Computed values

compound, symmetry, system, theory, EA [eV]
GaAsO4, C2221, "(110) surface, 15.0 Å film", GGA-PBEsol, 5.3